{"formula": "Hf2Si", "sg": "I4/mcm", "xc": "r²SCAN", "r2SCAN-calculated adhesion work W_adh at the interface with GaN(10−10) [J m-2]": 2.94, "γ_int with GaN(10−10) (r²SCAN) [J m-2]": 1.32, "W_adh/(2γ_film) on GaN(10−10) calculated with r²SCAN": 0.61}
{"formula": "Ta2YN4", "sg": "No. 63", "case": "partner: GaN(10-10), face: (0 1 0)", "xc": "r²SCAN", "r2SCAN-calculated adhesion work W_adh at the interface with GaN(10−10) [J m-2]": 1.46, "W_adh/(2γ_film) on GaN(10−10) calculated with r²SCAN": 0.26, "γ_int with GaN(10−10) (r²SCAN) [J m-2]": 3.22}
{"formula": "Nb2C", "sg": "Pnma", "xc": "r²SCAN", "r2SCAN-calculated adhesion work W_adh at the interface with GaN(10−10) [J m-2]": 3.33}